{"formula": "monoclinic HfO2", "sg": "P21/c", "case": "Br on O's site, on the O site with 3 Hf neighbours at a mean 2.08 Å, net spin 0 μB at charge +3 and 1 μB at charge +2", "xc": "HSE", "remark": "it has rearranged away from the named sites; a lower electronic state was found; one charge is never the lowest (negative U); from an extrapolated curve; such barriers missed their lab check, and real ones can be far lower", "classical thermal barrier for electron capture from the 1D configuration-coordinate model, starting charge state +3 [eV]": 0.25}